Task: estimate the r2SCAN+U result for Cu₂BiAgF₈ in I422.
Answer: magnitude of the Cu spin magnetic moment with spin-orbit coupling 0.78 μ_B

Q: What does r2SCAN+rVV10 give for AuGdCsTe₃ in Cmcm?
A: The magnitude of the Gd spin magnetic moment with spin-orbit coupling is 7.00 μ_B.

Q: What does r2SCAN+U+rVV10 give for Pb5Mn3Cl16 in Cm?
A: The magnitude of the Mn spin magnetic moment with spin-orbit coupling is 4.50 μ_B and the net spin moment with SOC is 5.00 μB per formula unit.

Q: What does r2SCAN give for URhTlS₃ in Cmcm?
A: The magnitude of the U spin magnetic moment with spin-orbit coupling is 1.35 μ_B.

Q: What does r2SCAN give for EuAuCd in Pnma?
A: The magnitude of the Eu spin magnetic moment with spin-orbit coupling is 6.78 μ_B.

Task: estimate the r2SCAN+rVV10 result for HgV2Se4 in C2/m.
Answer: magnitude of the V spin magnetic moment with spin-orbit coupling 1.25 μ_B

Task: estimate the r2SCAN+U result for Ba4Mn3PuO12 in C2/m.
Answer: magnitude of the Mn spin magnetic moment with spin-orbit coupling 2.56 μ_B and magnitude of the Pu spin magnetic moment with spin-orbit coupling 3.27 μ_B

Task: estimate the r2SCAN result for Fe2NiIr in Pmmm.
Answer: magnitude of the Fe spin magnetic moment with spin-orbit coupling 3.19 μ_B and magnitude of the Ni spin magnetic moment with spin-orbit coupling 0.86 μ_B